Crystal; Theory; Computed electronic band gap [eV]; experimental value
15R-zinc sulfide; r2SCAN+rVV10; 2.7; ZnS (phase not stated): band gap = 3.68 eV (300 K)